clean (0001) surface of cobalt, surface Co atom (bonded to 9 Co, and to Pt of the adsorbate; 0.1 Å below the adsorbate-free surface's top heavy atom) beside reacted Pt(MeCp)Me3 (split into C7H10Pt (on Co) and 2 × CH3 (on Co)), adsorption density 1.19 nm⁻²
functional: r2SCAN+rVV10
remark: other products may be lower
shortest Co-Co bond distance: 2.33 Å
largest bond length d(Co–Co): 2.53 Å
Co(surface)-Pt(adsorbate) bond distance: 2.36 Å